Cu2 Mn1 Se2 Sn1 Te2 (C2) | r2SCAN+SOC | magnetic anisotropy constant K: 0.13 MJ/m³ | MCA energy: 0.17 meV per magnetic atom
La2 Pd3 Rh1 Sn4 (P-4m2) | r²SCAN | unscreened plasma energy of the conduction electrons: 4.13 eV | lowest bare plasma energy over all polarisations: 2.95 eV | ħω of the lowest plasmon: 12.39 eV | localized surface plasmon resonance quality factor −ε_1/ε_2 at 633 nm: 0.34 | solar energy absorption of an opaque layer: 42 % | daylight transmittance of a 10 nm film: 39 %
ordered Ba0.5Ca0.5PtZn (P-3m1) | r²SCAN | reflectance at a wavelength of 450 nm: 48 % | reflectance at a wavelength of 550 nm: 54 % | reflectance at a wavelength of 633 nm: 53 % | reflectance at a wavelength of 650 nm: 53 %
B1 Ca2 Rh2 (C2/c) | r²SCAN | density of states at the Fermi energy: 0.30 per eV per atom
As1 Si2 Ti5 (I4/mcm) | r²SCAN | interband ε_2 averaged over 800–2500 nm: 31
F8 Lu2 Pb1 (C2/m) | r2SCAN shifted to the HSE06 gap+SOC | refractive index n (λ → ∞): 1.69 | high-frequency dielectric constant: 2.85 | index of refraction n for 589 nm light: 1.70 | long-wavelength birefringence: 0.022 | optical anisotropy Δn (589 nm): 0.023 | Abbe value: 58
Cs1 K5 O9 Ru2 (Pnma) | r²SCAN | atomic volume: 18.7 A^3/atom
Nd2Ni7P4 (Pmn21) | r²SCAN | real permittivity ε′ at 633 nm: -0.42 | dielectric loss factor ε″ at 633 nm wavelength: 15
As1 Cl1 S5 (P1) | r2SCAN+rVV10 | electron effective mass at 6° from [1−10]: 0.90 m_0 | electron effective mass at 19° from [111]: 1.6 m_0 | electron effective mass at 8° from [11−1]: 4.0 m_0
Pd1 Pt6 Ru1 (P4/mmm) | r²SCAN | density of states at the Fermi energy: 1.40 per eV per atom
manganese ditelluride (MnTe2) (Pnnm) | r²SCAN | 3d orbital population per Mn atom (occupied states): 5.4 | barycentre of the filled part of the Mn 3d band referenced to the Fermi energy: -3.75 eV | 5s orbital population per Te atom (occupied states): 1.9 | barycentre of the filled part of the Te 5s band referenced to the Fermi energy: -11.88 eV | 5p orbital population per Te atom (occupied states): 4.5 | barycentre of the filled part of the Te 5p band referenced to the Fermi energy: -3.50 eV
Ni8 Zn3 Zr1 (P3m1) | r²SCAN | mean Bader atomic volume of zirconium: 12.8 Å³ | mean Bader atomic volume of nickel: 12.1 Å³ | mean Bader atomic volume of zinc: 12.4 Å³
In1 Mg4 Pd5 (P4/mmm) | r²SCAN | shear elastic modulus: 23.2 GPa | Young modulus: 65.0 GPa | Poisson's coefficient ν: 0.40 | theoretical density: 7.69 g/cm^3 | bulk modulus: 108 GPa | universal elastic anisotropy (A_U): 32
As3 Cu11 (Amm2) | r²SCAN | unscreened plasma energy of the conduction electrons: 3.81 eV | lowest bare plasma energy over all polarisations: 2.56 eV | ħω of the lowest plasmon: 16.58 eV | localized surface plasmon resonance quality factor −ε_1/ε_2 at 633 nm: 0.18 | solar energy absorption of an opaque layer: 37 % | daylight transmittance of a 10 nm film: 20 %
NaCaAlSi2O7 (Cmm2) | r²SCAN | calculated energy band gap: 5.40 eV
Co1 Ge1 Sc1 (P4/nmm) | r²SCAN | ρλ product along the least favorable axis: 27.2 ×10⁻¹⁶ Ω m²
Ca2 H7 Rb3 (I4/mmm) | r²SCAN | slope of E_g versus pressure: -0.6 meV/GPa | calculated bandgap volume deformation potential α_V: 0.01 eV | calculated logarithmic volume derivative of the minimum direct bandgap: 0.11 eV | bulk modulus: 21.1 GPa
Ag2 F6 In1 Na1 (P21/c) | r²SCAN | electric field gradient V_zz at In: 1.41 ×10²¹ V/m² | In quadrupolar asymmetry parameter η_Q: 0.86 | magnitude of e²qQ/h at the In site: 26.3 MHz | max. NQR freq. (In): 4.11 MHz
MnPdPt2 (I4/mmm) | r²SCAN | plasma frequency ω_p: 4.22 eV | root mean square (RMS) electron velocity on the Fermi surface: 2.93 ×10⁵ m/s | ρ·λ: 9.92 ×10⁻¹⁶ Ω m² | ω_p,min: 3.24 eV | maximum plasma frequency: 4.64 eV | ρλ product along the best axis: 8.67 ×10⁻¹⁶ Ω m²
witherite (barium carbonate) (Pnma) | r2SCAN shifted to the HSE06 gap | refractive index n (λ → ∞): 1.65 | high-frequency dielectric constant: 2.72 | index of refraction n for 589 nm light: 1.66 | long-wavelength birefringence: 0.145 | optical anisotropy Δn (589 nm): 0.152 | Abbe value: 65; vs experiment: refractive index 1.6 (witherite, powder, pigment, direction-averaged), size of the birefringence 0.148 (witherite, at 589 nm, gamma minus alpha)
Mn4 Pt1 Ti5 (P4/mmm) | r²SCAN | atomic volume: 13.9 A^3/atom
Bi1 O1 Sb1 Se2 (P4/nmm) | r2SCAN+rVV10 | mean Bader atomic volume of bismuth: 19.3 Å³ | mean Bader atomic volume of antimony: 22.8 Å³ | mean Bader atomic volume of oxygen: 12.3 Å³ | mean Bader atomic volume of selenium: 29.9 Å³
Bi2 Hf3 Zr2 (C2/m) | r²SCAN | ρλ product along the least favorable axis: 31.3 ×10⁻¹⁶ Ω m²
Co1 Nb3 S6 (P6322) | r²SCAN | bulk modulus: 86 GPa